Simulation summary

Task: estimate the optB88-vdW//rev-vdW-DF2 result for N(CH$_{3}$)$_{2}$* + HCOOH* → HN(CH$_{3}$)$_{2}$* + HCOO* on Mo(111) (remark: not checked against measurements).
Answer: reaction energy E$_{rxn}$, non-interacting separate adsorbates -0.50 eV

Q: What does rev-vdW-DF2//r2SCAN+rVV10 give for the reaction [C2H2N3]H* + Ru(EtCp)2 → [C2H2N3]Ru(EtCp)* + EtCpH (Ru(EtCp)2 = bis(ethylcyclopentadienyl)ruthenium) at a full inhibitor layer of 1,2,4-triazole (bound by triazole → C2H3N3*; 3.8 per nm²), less one molecule per cell, on clean Ru(0001) surface (lateral cell area: 1.57 nm²) (remark: not checked against measurements)?
A: The adsorbed-product state energy with respect to the isolated reactants is 0.19 eV.